| compound | symmetry | system | method | volume [Å³ per atom] |
|---|---|---|---|---|
| AlIrHfSr | F4̄3m, No. 216 | - | OFR2 | 19 |
| RuPSe | P21/c | +0.75% biaxial strain in the (001) plane | DFT (PBEsol) | 16 |